{"compound": "cubic Sc2O3", "system": "zirconium on the scandium site, net charge -1, at the Sc lattice position having 6 O atoms 2.08 to 2.16 Å away", "method": "r²SCAN", "Bader charge of Sc (mean over 2 atoms 3.4 Å from the defect's centre, the higher in value of 2 sorts there) [e]": 2.08, "Bader charge of Sc (one atom 3.8 Å from the defect's centre) [e]": 2.07, "Bader charge of O (one atom 4.1 Å from the defect's centre) [e]": -1.38, "Bader charge of O (one atom 4.6 Å from the defect's centre) [e]": -1.39, "Bader charge of O (one atom 5.1 Å from the defect's centre) [e]": -1.38}
{"compound": "MoC", "space_group": "P-6m2, #187", "system": "(0001) facet, WC-structured slab, 16.9 Å thick, cut with steps, 5.82 by 5.82 Å periodic cell, inter-axis angle 60°, on one of the two faces, the Mo atom 1.33 Å below the topmost atom", "method": "r²SCAN", "Bader charge [e]": 0.99, "shortest Mo-C distance [Å]": 2.102}
{"compound": "gaseous MnCp(CO)2(NH3)", "system": "name: amminedicarbonyl(cyclopentadienyl)manganese", "method": "PBE0-D3(BJ)//ωB97X-D3(BJ)", "remark": "not checked against measurements; the double hybrid and the other functionals disagree", "adiabatic ionization energy [eV]": 6.19, "adiabatic electron affinity (the anion is in loosely held pieces) [eV]": 0.67}
{"compound": "B3-type AlN with cation-site occupancies of 4.17% Zn and 4.17% Ge", "system": "zero external stress, random alloy modelled by one Al44Zn2Ge2N48 SQS", "method": "r2SCAN+rVV10", "mean Bader charge of Al [e]": 2.49, "mean Bader charge of Ge [e]": 2.04, "mean Bader charge of Zn [e]": 1.07, "mean Bader charge of N [e]": -2.42}